First-principles data

Crystal, System, Theory, Remark, Result
a 4-atom W cluster on Cu(100), lowest flat-lying form, r2SCAN+rVV10, -, minimum W–W distance within the cluster 2.38 Å; shortest distance to a surface Cu atom 2.53 Å; Q_Bader of the cluster 0.74 e; net Hirshfeld spin moment of the cluster 0.6 μB; adhesion energy relative to the free cluster frozen in its supported geometry (positive = bound) 10.68 eV
"a 4-atom W cluster on TiN(111), with a full layer of O in the places of the next N, and H on one O in three", lowest flat-lying form, r2SCAN+rVV10, "the flat form may be barely stable, or a saddle; an idealized termination", minimum W–W distance within the cluster 2.46 Å; shortest distance to a surface O atom 1.98 Å; Q_Bader of the cluster 1.34 e; net Hirshfeld spin moment of the cluster 7.0 μB; adhesion energy relative to the free cluster frozen in its supported geometry (positive = bound) 6.03 eV